Calculated properties

dhcp Al in P63/mmc, +2.25% shear strain between [1-100] and [11-20] by EAM (force field) => energy relative to the unstrained structure 0.934 meV atom⁻¹, shear stress σ$_{s}$ 0.797 GPa
ordered HgSe$_{0.25}$Te$_{0.75}$ in P-4m2 by MACE-MPA-0 (machine-learned potential) (remark: without LO-TO splitting) => highest optical phonon frequency at Γ 142 1/cm
ordered Cd$_{0.2}$Mg$_{0.8}$Se in I-4m2 by DFT-PBE => volume 27.5 Å3/atom
Tl2Ga2SbBi3 in Pm by optB88-vdW (remark: doubtful: it relaxed to a cell whose proportions differ from the given one's by over 8%) => average DOS within approximately ±0.2 eV of the Fermi level 0.456 states/eV per atom
Hf$_{7}$Nb$_{2}$ in P-6m2 by DFT-r2SCAN (remark: doubtful: it includes the strain energy of another functional's geometry) => enthalpy of formation 0.06 eV per atom
SnMoTe$_{4}$ in P-6m2 by PET-OMAD-S (machine-learned potential) (remark: doubtful: it includes the strain energy of another functional's geometry) => enthalpy of formation -0.06 eV per atom
CoNiBr$_{4}$, 2D sheet, +1.5% biaxial strain in its plane by LDA+U => maximum spin magnetic moment on a single atom 2.651 μ_B
ordered Si$_{0.25}$Ge$_{0.75}$C in P-43m, +1% uniaxial strain along [001] by DFT-PBEsol => lowest zone-centre optic mode frequency (negative when imaginary) 209.5 1/cm, mean high-frequency relative permittivity 7.811, static refractive index n(0) averaged over directions 2.795
Fe$_{3}$Co in R-3m by DFT-r2SCAN => average DOS within approximately ±0.2 eV of the Fermi level 0.309 states/eV per atom, average band velocity magnitude at E$_{F}$ 6.287 10⁵ m/s, electron spin polarization in an energy window around E$_{F}$ -23.23 %, maximum spin magnetic moment on a single atom 2.603 μ_B
KYTi$_{2}$O$_{6}$ in P4/mmm, at 1.5 GPa by DFT-PBE => volume 11.7 Å3/atom
KEuPd5Ag5 in Cmm2 by PET-OMat-S (machine-learned potential) => G$_{VRH}$ 34.40 GPa, VRH-averaged elastic modulus E 89.26 GPa, ν (Hill average) 0.297, aggregate compressional wave velocity V$_{P}$ 3.742 km/s, isotropic aggregate V$_{S}$ 2.009 km/s, elastic-constant Debye temperature T$_{D}$ 244.1 K
HfVSi$_{4}$ in Amm2 by DFT-PBE => longest V bond length in the first coordination shell 2.728 Å
FePdCo$_{2}$ in I4/mmm by DFT (LDA) => net magnetization 1.58 Bohr magnetons per atom
ZrTiO4 in Cmmm, +1% biaxial strain in the (001) plane by DFT-r2SCAN (remark: doubtful) => electron band mass 0.91 m0
chalcopyrite copper aluminium diselenide by DFT-r2SCAN (remark: doubtful: it includes the strain energy of another functional's geometry) => enthalpy of formation -0.75 eV per atom
SnSi3O8 in Pmmm by DFT-PBEsol => a 2.816 Å, lattice constant b 6.159 Å, c 6.214 Å, D$_{calc}$ 5.099 g/cc, avg. NN distance r$_{NN}$ 1.806 Å, distance from silicon to the closest atom in its first coordination shell 1.713 Å